First-principles data

NiAgCu2 in R3m, no. 160, (11-20)-oriented surface, 6.6 Å thick | PBEsol | mean NN distance 2.441 Å | geometric slab thickness excluding atomic radii 5.912 Å | shortest interatomic distance 2.274 Å